Calculated properties

Compound	System	Theory	Result
the fifth transition state in the aqueous cleavage of the Si-O bond of SiF3-OGa(OH)2(H2O) (a cluster model of a silicate of Ga) by HF	3 further explicit waters, etchant at 1 mol/L, associative path; at this point: Si-O breaks	B3LYP-D4/C-PCM	distance between the central Si and the leaving O 2.846 Å; unsigned wavenumber of the imaginary mode 69 cm-1
an intermediate of the gas-phase ligand exchange Hf(CH3O)4 + SiH2Cl2 → Hf(CH3O)3Cl + SiH2ClOCH3	singlet, with both the old and the new bonds	ωB97X-D3(BJ)	Si–O distance (bond formed in the reaction) 1.94 Å; Si-O Mayer bond order (bond formed by the reaction) 0.50